Simulation summary

According to r2SCAN, LaNi2As2 (space group P4/nmm) has an average volume per atom of 17.0 Å3/atom.
At the r2SCAN level, InWO$_{2}$ (space group R-3m) shows a crystallographic density D$_{x}$ of 10.49 g/cm^3, an energy relative to competing phases of 308 meV/atom, a cohesive energy E$_{c}$ of 5.28 eV/atom and a DOS at the Fermi level of 0.36 per eV per atom.
According to r2SCAN, the (114) surface of Nb5SiB2 (space group I4/mcm) has a γ$_{surf}$ of 2.83 J/m².
According to r²SCAN with spin-orbit coupling, Bi4Te3S3 (space group R-3m) has an E$_{inv}$ (r2SCAN, negative for inverted bands) of 0.06 eV.
According to r2SCAN, a dilute Ca solute in Hf6C5N (space group C2/m) has a Ca solution enthalpy of 1.19 eV, a calcium solution energy E$_{sol}$ at saturation of 1.94 eV and a change in crystal volume on incorporating a single calcium impurity of 5.1 Å3.
At the the study of a defect (r²SCAN, against HSE06's band edges) level, tin substituting for bismuth (SnBi) in Bi$_{28}$Mo$_{2}$O$_{47}$ (space group P1) shows an E$_{form}$ (mid-gap Fermi level, growth conditions favoring the defect) of 0.80 eV.
According to r2SCAN, tungsten dissolved at low concentration in ScHf$_{2}$N$_{2}$ (space group Immm) has a W solution enthalpy of 2.04 eV, a tungsten solution energy E$_{sol}$ at saturation of 2.24 eV and a change in crystal volume on incorporating a single tungsten impurity of -5.1 Å3.
At the r2SCAN level, barium antimonate (space group P-31m) shows a crystallographic density D$_{x}$ of 5.54 g/cm^3, an energy relative to competing phases of -156 meV/atom and a cohesive energy E$_{c}$ of 4.73 eV/atom.
According to optB86b-vdW, SrSn$_{2}$O$_{3}$ (space group Pcca) has a crystallographic density D$_{x}$ of 4.53 g/cm^3 and an energy relative to competing phases of 59 meV/atom.
At the r²SCAN+U level, orthorhombic CaVO$_{3}$ (space group Pnma) shows a formation energy of a surface O vacancy of 4.69 eV.
According to r²SCAN+rVV10, spinel Er$_{2}$MgSe$_{4}$ has an enthalpy of formation of -1.97 eV/atom.
At the r²SCAN+rVV10 level, a neutral Cd vacancy in Cd4Se3S (space group Pmn21) (Cd-rich) shows an E$_{form}$ of 3.75 eV.
At the r2SCAN level, ScNb$_{2}$O$_{6}$ (space group P4$_{2}$/mnm) shows a crystallographic density D$_{x}$ of 5.07 g/cm^3, an energy relative to competing phases of 49 meV/atom, a cohesive energy E$_{c}$ of 6.89 eV/atom and a DOS at the Fermi level of 0.19 per eV per atom.
According to r²SCAN+rVV10, Cd(C$_{4}$H$_{3}$O$_{2}$N$_{2}$)Cl·H$_{2}$O (space group P2$_{1}$/c) has a crystallographic density D$_{x}$ of 2.68 g/cm^3, an energy relative to competing phases of 126 meV/atom and a cohesive energy E$_{c}$ of 4.62 eV/atom.
According to r2SCAN, BaAu$_{4}$Sn$_{12}$(100) surface (space group Im-3) has a γ$_{surf}$ of 0.68 J/m².
At the r2SCAN level, BaSeF (space group Cmce) shows a total magnetic moment per atom of 0.00 μB/atom.
At the r²SCAN+U level, Sr$_{8}$Cu$_{7}$CdF$_{32}$ (space group Immm) shows a compression modulus of 73 GPa.
According to r2SCAN, CaAcIn$_{2}$ (space group Fm-3m) has a compression modulus of 41 GPa.
At the HSE06 level, Ca$_{3}$PtV$_{12}$O$_{32}$ (space group P1) shows an enthalpy of formation of -2.48 eV/atom.
At the the study of doping limits (r²SCAN+rVV10, against HSE06's band edges) level, orthorhombic antimony selenide (space group Pnma) shows an n-type pinning energy below the CBM of 0.33 eV, a lowest Fermi level attainable by p-type doping, referenced to the VBM of 0.09 eV and a higher of the two doping limits, each measured into the gap from its band edge of 0.33 eV.
At the r²SCAN, against HSE06's band edges level, platinum substituting for nickel (PtNi) in Mg$_{2}$Ni$_{3}$O$_{8}$ (space group C2/m) shows an E$_{C}$ − E$_{D}$ of 2.52 eV and a deepest defect energy level (above the VBM or below the CBM, whichever is closer) of 0.09 eV.
According to r2SCAN, Ag$_{3}$Al (space group P4/nmm) has an enthalpy of formation of 0.00 eV/atom.
According to HSE06, CuZn$_{2}$GaS$_{4}$ (space group I-4) has a total magnetic moment per atom of 0.00 μB/atom.
At the r2SCAN level, ScAsS (space group P4/nmm) (remark: with most of the surface rearranged) shows an elongation of the equilibrium crystal shape of 1.09, a flatness of the crystal's equilibrium form of 1, a dominant facet family's share of the equilibrium crystal shape (ECS) area of 60 %, a mean surface energy of the equilibrium morphology of 0.575 J/m², a 5 nm particle formation energy of -1.431 eV/atom and a degree of sphericity of the equilibrium crystal habit of 0.93.